Q: What does DD-PBE0 on HSE06 geometries give for a Co_La center in hexagonal La2O3 in P-3m1 (charge +2, spin 3, about Cs symmetry, nucleus: Co with 4 O at 1.79 to 1.84 Å, part of the defect and with the most spin) (remark: transition-metal guests' couplings missed their lab check; a lower, rearranged state exists; the orbital term is left out, and may be large)?
A: The isotropic ⁵⁹Co hyperfine coupling a is -118 MHz and the axial ⁵⁹Co hyperfine coupling b (A∥ = a + 2b) is -2.21 MHz.